First-principles data

formula  method  remark  adsorption energy difference between the foot of the step and the terrace (step minus terrace, negative if the step is favored) [eV]
a single Cu adatom at a close-packed step, with Ti in every second site of its edge, of Cu(100)  RPBE  the added element's arrangement is assumed  -0.429